Computed values

r2SCAN meta-GGA gives an In atom (neighbours O at 2.13, 2.14, 2.18, 2.23 and 2.24 Å; H at 1.95 Å; nearest metal Zn at 3.29 Å; 1.95 Å from the defect) at an O vacancy holding one H (charge -1; as H on metal; the missing O was bonded to 4 In; nearest metals In at 2.0 Å, In at 2.2 Å, In at 2.3 Å, In at 2.6 Å and Zn at 3.5 Å) in amorphous In-Zn oxide (In:Zn = 2:1) (remark: not checked against measurements; a learned potential made the glass; it may ionize in a larger cell; metals trap two of the electrons, and in HSE06 such forms are almost never as stable as charge +1; without the cell's charged background, about 0.2 eV higher per unit of positive charge; with the core hole its sign may differ) an initial-state contribution to the In 1s binding energy shift from the average over In atoms in the defect-free film of -0.09 eV and an initial-state indium 1s core-electron binding energy minus that of the same atom without the defect of -0.08 eV.

r2SCAN meta-GGA predicts that an In atom (bonded to 5 O and 1 H; to 6 O without the defect; 2.32 Å from the defect) at an O vacancy holding one H (charge +1; as H on metal; the missing O was bonded to 2 In and 1 Ga; nearest metals Ga at 2.0 Å, In at 2.3 Å, In at 2.7 Å, Zn at 3.7 Å and Ga at 3.8 Å) in amorphous oxide with a metal composition of In:Ga:Zn = 10:1:1 (remark: not checked against measurements; a learned potential made the glass; without the cell's charged background, about 0.2 eV higher per unit of positive charge; with the core hole its sign may differ) has an initial-state contribution to the In 1s binding energy shift from the average over In atoms in the defect-free film of 0.73 eV and an initial-state indium 1s core-electron binding energy minus that of the same atom without the defect of 0.55 eV.

r2SCAN meta-GGA gives an In atom (with a share of the trapped electrons; neighbours O at 2.15, 2.18, 2.20 and 2.47 Å; nearest metal Ga at 2.70 Å; 2.86 Å from the defect) at interstitial H (charge -1; as a hydroxyl; nearest metals Ga at 2.3 Å, Ga at 2.5 Å, In at 2.6 Å, Ga at 2.6 Å and In at 2.9 Å) in amorphous ternary oxide containing indium and gallium in a mole ratio of 1 to 1 (remark: not checked against measurements; a learned potential made the glass; metals trap two of the electrons, and in HSE06 such forms are almost never as stable as charge +1; includes a lasting rearrangement of the glass; without the cell's charged background, about 0.2 eV higher per unit of positive charge; with the core hole its sign may differ) an initial-state contribution to the In 1s binding energy shift from the average over In atoms in the defect-free film of 0.43 eV and an initial-state indium 1s core-electron binding energy minus that of the same atom without the defect of 0.25 eV.

r2SCAN meta-GGA gives an In atom (with a share of the trapped electrons; neighbours O at 2.14, 2.18, 2.19, 2.19 and 2.38 Å; nearest metal In at 2.79 Å; 2.05 Å from the defect) at an O vacancy (charge 0; the missing O was bonded to 4 In; nearest metals In at 2.0 Å, In at 2.1 Å, In at 2.5 Å, In at 2.7 Å and Ga at 3.4 Å) in amorphous In-Ga-Zn oxide (In:Ga:Zn = 4:1:1) (remark: not checked against measurements; a learned potential made the glass; with the core hole its sign may differ) an initial-state contribution to the In 1s binding energy shift from the average over In atoms in the defect-free film of 0.26 eV and an initial-state indium 1s core-electron binding energy minus that of the same atom without the defect of 0.43 eV.

r2SCAN meta-GGA predicts that an In atom (bonded to 5 O; to 6 O without the defect; 2.34 Å from the defect) at an O vacancy (charge +2; the missing O was bonded to 2 In and 2 Zn; nearest metals Zn at 2.1 Å, In at 2.3 Å, Zn at 2.5 Å, In at 3.0 Å and In at 3.6 Å) in amorphous ternary oxide containing indium and zinc in a mole ratio of 1 to 1 (remark: not checked against measurements; a learned potential made the glass; includes a lasting rearrangement of the glass; without the cell's charged background, about 0.2 eV higher per unit of positive charge; with the core hole its sign may differ) has an initial-state contribution to the In 1s binding energy shift from the average over In atoms in the defect-free film of 0.42 eV and an initial-state indium 1s core-electron binding energy minus that of the same atom without the defect of 0.49 eV.

r2SCAN meta-GGA gives an In atom (bonded to 5 O; 2.05 Å from the defect) at an O vacancy (charge 0; the missing O was bonded to 2 In and 1 Ga; nearest metals Ga at 1.4 Å, In at 2.0 Å, In at 2.0 Å, Ga at 3.1 Å and Zn at 3.1 Å) in low-density non-crystalline InGaZnO4 (mass density 4.75 g/cm³) (remark: not checked against measurements; a learned potential made the glass; with the core hole its sign may differ) an initial-state contribution to the In 1s binding energy shift from the average over In atoms in the defect-free film of 0.13 eV and an initial-state indium 1s core-electron binding energy minus that of the same atom without the defect of 0.34 eV.

r2SCAN meta-GGA predicts that an In atom (bonded to 5 O; 3.72 Å from the defect) at interstitial H (charge -1; as H on metal; nearest metals In at 1.9 Å, In at 1.9 Å, In at 2.3 Å, In at 3.0 Å and Zn at 3.6 Å) in amorphous In-Zn oxide (In:Zn = 5:1) (remark: not checked against measurements; a learned potential made the glass; usually not the lowest form at this charge; without the cell's charged background, about 0.2 eV higher per unit of positive charge; with the core hole its sign may differ) has an initial-state contribution to the In 1s binding energy shift from the average over In atoms in the defect-free film of -0.41 eV and an initial-state indium 1s core-electron binding energy minus that of the same atom without the defect of 0.03 eV.

r2SCAN meta-GGA predicts that an In atom (bonded to 7 O; 3.56 Å from the defect) at an O vacancy (charge +2; the missing O was bonded to 2 Ga; nearest metals Ga at 2.2 Å, Ga at 2.7 Å, Ga at 2.9 Å, In at 3.4 Å and In at 3.5 Å) in amorphous In-Ga oxide (In:Ga = 1:2) (remark: not checked against measurements; a learned potential made the glass; without the cell's charged background, about 0.2 eV higher per unit of positive charge; with the core hole its sign may differ) has an initial-state contribution to the In 1s binding energy shift from the average over In atoms in the defect-free film of 0.07 eV and an initial-state indium 1s core-electron binding energy minus that of the same atom without the defect of 0.18 eV.

r2SCAN meta-GGA gives an In atom (bonded to 4 O; 3.52 Å from the defect) at interstitial H (charge +1; as a hydroxyl; nearest metals Ga at 2.4 Å, Ga at 2.7 Å, Ga at 2.7 Å, Ga at 3.4 Å and In at 3.5 Å) in amorphous oxide with a metal composition of In:Ga:Zn = 2:3:1 (remark: not checked against measurements; a learned potential made the glass; without the cell's charged background, about 0.2 eV higher per unit of positive charge; with the core hole its sign may differ) an initial-state contribution to the In 1s binding energy shift from the average over In atoms in the defect-free film of 0.27 eV and an initial-state indium 1s core-electron binding energy minus that of the same atom without the defect of 0.09 eV.